Simulation summary

DD-PBE0 on HSE06 geometries predicts that a vacancy of Ga next to a vacancy of N in wurtzite GaN (space group P63mc) (charge -1, spin 1/2, about C1 symmetry, nucleus: Ga with 4 N at 1.92 to 1.96 Å, 1.92 Å from the atom with the most spin, the higher in isotropic coupling's size of 2 such) has a ⁶⁹Ga quadrupolar coupling constant CQ of 11.7 MHz and a Voronoi spin population of the atom of -0.003 electrons.